Simulation summary

r2SCAN+rVV10 run on bare WC(0001), ending in W, reaction SiMe3(NMe2) → SiC4H12N* + CH3* (SiMe3(NMe2) = (dimethylamino)trimethylsilane), 0.88 nm² cell finished: partial charge of the reacting Si atom at the transition state from Bader analysis = 2.28 e, partial charge of the reacting C atom at the transition state from Bader analysis = -0.64 e, partial charge of the reacting H atom at the transition state from Bader analysis = -0.08 e
r2SCAN+rVV10 run on amorphous Si3N4 with 4.3×10¹⁴ cm⁻² NH2 and 4.3×10¹⁴ cm⁻² NH, reaction [C5H7O2]* + MoO2Cl2 → Cl* + [C5H7O2]MoO2Cl at a full inhibitor layer of acetylacetone (enol) (bound by Hacac + NH2* → C5H7O2* + NH3; 3.4 per nm²), 1.16 nm² cell (remark: one patch of a glass that a learned potential made; the slab has a lower form) finished: partial charge of the reacting Si atom at the transition state from Bader analysis = 3.06 e, partial charge of the reacting O atom at the transition state from Bader analysis = -1.22 e, partial charge of the reacting Mo atom at the transition state from Bader analysis = 2.43 e, partial charge of the reacting Cl atom at the transition state from Bader analysis = -0.62 e
r2SCAN+rVV10 run on α-cristobalite SiO2(101) with 4.9 single Si-OH groups per nm², etch step (*O)2SiF2 + H2O(g) → (*O)SiF2(OH) + *OH (H2O breaking the Si-O back bond; once the site has reacted with 1 HF), 1.63 nm² cell finished: TS Bader partial charge on the reacting Si atom = 3.38 e, TS Bader partial charge on the reacting H atom = 0.66 e
r2SCAN+rVV10 run on 4H-SiC(0001) with each outermost Si atom capped by a single OH, reaction OH* + aniline → NHPh* + H2O, 0.98 nm² cell (remark: an unconfirmed saddle; on the hexagonally stacked one of this polytype's two terraces) finished: partial charge of the reacting Si atom at the transition state from Bader analysis = 2.94 e, partial charge of the reacting O atom at the transition state from Bader analysis = -1.40 e, partial charge of the reacting N atom at the transition state from Bader analysis = -1.54 e, partial charge of the reacting H atom at the transition state from Bader analysis = 0.61 e
r2SCAN+rVV10 run on clean (001) surface of C54-TiSi2, reaction [C4H7O]* + Hf(NMe2)4 → NMe2* + [C4H7O]Hf(NMe2)3* (Hf(NMe2)4 = tetrakis(dimethylamido)hafnium) at a full inhibitor layer of butanal (bound by butanal → C4H7O* + H*; 3.8 per nm²), less one molecule per cell,, 1.57 nm² cell (remark: an unconfirmed saddle; the slab has a lower form) finished: partial charge of the reacting Si atom at the transition state from Bader analysis = -0.30 e, partial charge of the reacting O atom at the transition state from Bader analysis = -1.17 e, partial charge of the reacting Hf atom at the transition state from Bader analysis = 2.48 e, partial charge of the reacting N atom at the transition state from Bader analysis = -1.19 e